At the ωB97M-V/SMD//B3LYP-D4 level, the aq. reaction producing SiH3(OH) + GeF(OH)3 from H2O + GeF(OH)2(OSiH3) (undissociated molecules at 1 mol/L in pure water, no explicit solvent) (remark: checked against only a few measurements) shows a reaction free energy at 25 °C of -3.4 kJ/mol and an electronic reaction energy of 10.1 kJ/mol.

According to PBE0-D3(BJ)/SMD//B3LYP-D4, HBr + Mo(O)2(OH)(OMo(O)2(OH)) → Mo(O)2Br(OH) + Mo(O)2(OH)2 (in water) (undissociated molecules at 1 mol/L in pure water, no explicit solvent) (remark: checked against only a few measurements) has a reaction free energy at 25 °C of -17.0 kJ/mol.

At the PBE0-D3(BJ)/SMD//B3LYP-D4 level, the aqueous reaction HF + GeH(GeH3)2(SiH3) → GeHF(GeH3)2 + SiH4 (undissociated molecules at 1 mol/L in pure water, no explicit solvent) (remark: checked against only a few measurements; the continuum hydrates HF too weakly) shows a reaction free energy at 25 °C of -14.2 kJ/mol.

At the r²SCAN-D4/SMD//B3LYP-D4 level, the aq. reaction producing HCl + SiCl(OH)3 from H2O + SiCl2(OH)2 (undissociated molecules at 1 mol/L in pure water, no explicit solvent) (remark: checked against only a few measurements) shows a reaction free energy at 25 °C of -17.0 kJ/mol.

According to DLPNO-CCSD(T)/CBS//B3LYP-D4 plus ωB97M-V/SMD solvation, H2O(aq) + Zn(OH)(OGa(OH)2(H2O))(H2O)2(aq) → Ga(OH)3(H2O)(aq) + Zn(OH)2(H2O)2(aq) (undissociated molecules at 1 mol/L in pure water, no explicit solvent) (remark: checked against only a few measurements) has a reaction free energy at 25 °C of 59.6 kJ/mol.

At the ωB97M-V/SMD//B3LYP-D4 level, the aqueous reaction CH3C(O)OOH + Si(GeH3)(OSiH3)3 → CH3COOH + Si(OGeH3)(OSiH3)3 (undissociated molecules at 1 mol/L in pure water, no explicit solvent) (remark: checked against only a few measurements) shows a reaction free energy at 25 °C of -477.4 kJ/mol and an electronic reaction energy of -484.2 kJ/mol.

According to ωB97M-V/C-PCM//B3LYP-D4, the aqueous reaction H2O + GeHF(SiH3)2 → H2 + GeF(OH)(SiH3)2 (undissociated molecules at 1 mol/L in pure water, no explicit solvent) (remark: checked against only a few measurements) has a reaction free energy at 25 °C of -20.2 kJ/mol.

At the DLPNO-CCSD(T)/CBS//B3LYP-D4 plus ωB97M-V/SMD solvation level, the aqueous reaction H2O2 + Si(GeH3)3(SiH2OH) → H2O + Si(GeH3)3(OSiH2OH) (undissociated molecules at 1 mol/L in pure water, no explicit solvent) (remark: checked against only a few measurements) shows a reaction free energy at 25 °C of -511.9 kJ/mol.

At the PBE0-D3(BJ)/SMD//B3LYP-D4 level, HF + Si(OH)3(OB(OH)2) → B(OH)3 + SiF(OH)3 (in water) (undissociated molecules at 1 mol/L in pure water, no explicit solvent) (remark: ωB97M-V favors borates' fluorination far too much, to judge by measurements; the continuum hydrates HF too weakly) shows a reaction free energy at 25 °C of -44.4 kJ/mol.

According to DLPNO-CCSD(T)/CBS//B3LYP-D4 plus ωB97M-V/SMD solvation, the aqueous reaction H2SO4 + In(OH)2(OIn(OH)2(H2O))(H2O) → S(O)2(OH)(OIn(OH)2(H2O)) + In(OH)3(H2O) (undissociated molecules at 1 mol/L in pure water, no explicit solvent) (remark: checked against only a few measurements) has a reaction free energy at 25 °C of -53.7 kJ/mol.

At the PBE0-D3(BJ)/SMD//B3LYP-D4 level, the aq. reaction producing PH3 + GaCl3(H2O) from HCl + GaCl2(PH2)(H2O) (undissociated molecules at 1 mol/L in pure water, no explicit solvent) (remark: checked against only a few measurements) shows a reaction free energy at 25 °C of -62.5 kJ/mol.

At the ωB97M-V/SMD//B3LYP-D4 level, the aq. reaction producing SiF(OH)(GeH3)2 + GeH4 from HF + Si(OH)(GeH3)3 (undissociated molecules at 1 mol/L in pure water, no explicit solvent) (remark: checked against only a few measurements; the continuum hydrates HF too weakly) shows a reaction free energy at 25 °C of -120.1 kJ/mol and an electronic reaction energy of -111.7 kJ/mol.

At the r²SCAN-D4/SMD//B3LYP-D4 level, the aqueous reaction Si(OH)(NH2)2(N(SiH3)2) + H3PO4 → Si(OH)(NH2)2(OP(O)(OH)2) + SiH3(NHSiH3) (undissociated molecules at 1 mol/L in pure water, no explicit solvent) (remark: checked against only a few measurements) shows a reaction free energy at 25 °C of -69.5 kJ/mol.

At the DLPNO-CCSD(T)/CBS//B3LYP-D4 plus ωB97M-V/SMD solvation level, H3PO4 + Si(OH)3(OGa(OH)2(H2O)) → Si(OH)3(OP(O)(OH)2) + Ga(OH)3(H2O) (aqueous phase) (undissociated molecules at 1 mol/L in pure water, no explicit solvent) (remark: checked against only a few measurements) shows a reaction free energy at 25 °C of 16.2 kJ/mol.

At the ωB97M-V/C-PCM//B3LYP-D4 level, the aq. reaction producing H2SO4 + Si(OH)(SiH3)3 from S(O)2(OH)(OOH) + SiH(SiH3)3 (undissociated molecules at 1 mol/L in pure water, no explicit solvent) (remark: checked against only a few measurements) shows a reaction free energy at 25 °C of -410.4 kJ/mol.

At the r²SCAN-D4/SMD//B3LYP-D4 level, the aqueous reaction H2O + SiH3(OSiH3) → SiH3(OH) + SiH3(OH) (undissociated molecules at 1 mol/L in pure water, no explicit solvent) (remark: checked against only a few measurements) shows a reaction free energy at 25 °C of 5.5 kJ/mol.

According to PBE0-D3(BJ)/SMD//B3LYP-D4, the aqueous reaction Si(OH)2(OSiH3)(CH(CH3)2) + H2O → Si(OH)3(CH(CH3)2) + SiH3(OH) (undissociated molecules at 1 mol/L in pure water, no explicit solvent) (remark: checked against only a few measurements) has a reaction free energy at 25 °C of 7.6 kJ/mol.

According to ωB97M-V/C-PCM//B3LYP-D4, the aq. reaction producing H2O + Si(OH)(SiH3)2(OGeH3) from H2O2 + Si(OH)(GeH3)(SiH3)2 (undissociated molecules at 1 mol/L in pure water, no explicit solvent) (remark: checked against only a few measurements) has a reaction free energy at 25 °C of -441.5 kJ/mol.

At the ωB97M-V/SMD//B3LYP-D4 level, the aq. reaction producing GeH3(OH) + GeCl(OH)3 from HCl + Ge(OH)3(OGeH3) (undissociated molecules at 1 mol/L in pure water, no explicit solvent) (remark: checked against only a few measurements) shows a reaction free energy at 25 °C of -27.7 kJ/mol and an electronic reaction energy of -28.1 kJ/mol.

According to r²SCAN-D4/SMD//B3LYP-D4, the aqueous reaction H2O + H10O7Si5 (SMILES O[Si]1(O)O[SiH2]O[SiH2]O[SiH2]O[SiH2]O1) → Si(OH)3(OSiH2OSiH2OSiH2OSiH2OH) (undissociated molecules at 1 mol/L in pure water, no explicit solvent) (remark: checked against only a few measurements) has a reaction free energy at 25 °C of 21.4 kJ/mol.

At the PBE0-D3(BJ)/SMD//B3LYP-D4 level, the aq. reaction producing SiH2(GeH3)(ONH2) + GeH4 from NH2OH + SiH2(GeH3)2 (undissociated molecules at 1 mol/L in pure water, no explicit solvent) (remark: checked against only a few measurements) shows a reaction free energy at 25 °C of -32.7 kJ/mol.

According to LC-ωPBE-D3(BJ)/SMD//B3LYP-D4, the aq. reaction producing SiH(OH)(OSiH3)2 + SiH4 from H2O + SiH(SiH3)(OSiH3)2 (undissociated molecules at 1 mol/L in pure water, no explicit solvent) (remark: checked against only a few measurements) has a reaction free energy at 25 °C of -117.4 kJ/mol.

According to PBE0-D3(BJ)/SMD//B3LYP-D4, the aqueous reaction H3PO4 + In(OH)2(OInF(OH)(H2O))(H2O) → P(O)(OH)2(OInF(OH)(H2O)) + In(OH)3(H2O) (undissociated molecules at 1 mol/L in pure water, no explicit solvent) (remark: checked against only a few measurements) has a reaction free energy at 25 °C of -5.6 kJ/mol.

At the r²SCAN-D4/SMD//B3LYP-D4 level, the aqueous reaction HCl + GeF3(OSiH3) → SiH3(OH) + GeF3Cl (undissociated molecules at 1 mol/L in pure water, no explicit solvent) (remark: checked against only a few measurements) shows a reaction free energy at 25 °C of -19.2 kJ/mol.